Task: estimate the r2SCAN result for the (1 0 0) face of Ti2NbBi (space group No. 123) (terminated by a half-occupied layer of Ti over NbBi).
Answer: surface formation energy 1.76 J/m^2

Task: estimate the r2SCAN+U result for a disordered solid solution of Zn0.5Ni0.5Cr2O4 (space group No. 227).
Answer: ΔH_mix 0.8 meV atom⁻¹, regular-solution interaction parameter 0.021 eV per shared site, density 5.28 g/cm3 and relative volume of mixing ΔV_mix/V_Vegard 0.1 %

Task: estimate the HSE06 result for the (2 1 1) face of Li4Ga3Si3O12Br (space group No. 218) (terminated by O over O, a half-occupied layer of Li, Li (out of LiO) and GaSiO, from the bulk band edges).
Answer: VBM depth below vacuum 8.49 eV

Task: estimate the r2SCAN with HSE06 band edges result for a Cu vacancy in CuMgVO4 (space group No. 63) (remark: further charges may be stable).
Answer: FWHM at 300 K of the luminescence from electron capture by a centre of charge 0 0.37 eV

Task: estimate the HSE06 result for the (0 0 1) face of LaBN2 (space group No. 2) (terminated by LaN over N, from the bulk band edges).
Answer: VBM depth below vacuum 3.40 eV

Q: What does r2SCAN give for the (10-11) surface of V3Cr3Ga2 (space group R32) (ending in VCrGa over Cr and, on the other side, ending in V over VCrGa)?
A: The γ_avg is 2.13 J/m^2 and the directionally averaged mean tensile surface stress f is 1.3 N/m.

Task: estimate the r2SCAN+rVV10 with HSE06 band edges result for an I antisite on the S site in Ac3Si2S8I (space group No. 15) (site 8f at 0.07 0.15 0.54).
Answer: (+1/−1) CTL above the VBM 2.53 eV and (+1/−1) CTL below the CBM 1.48 eV

Task: estimate the r2SCAN result for the (1 0 0) face of UIrSi3 (space group No. 107) (terminated by UIrSi3 over UIrSi3).
Answer: sphere-integrated magnetic moment of the topmost uranium atoms 2.48 μB